BEEF-vdW run on In2CuTi2Zr in I4/mmm finished: E_form = -0.11 eV per atom
HSE06+D3 run on AlCrO2Cl2 in Pmm2 finished: V/N = 15.7 Å3/atom
WC run on K2LiP in R3m (remark: doubtful) finished: reciprocal of the direction-averaged inverse hole effective mass = 0.412 m0
vdW-DF-cx run on As5P3 in P3m1 (remark: doubtful: it relaxed to a cell whose proportions differ from the given one's by over 8%) finished: density of states N(E) averaged over approximately EF ± 0.2 eV = 0.161 states/eV per atom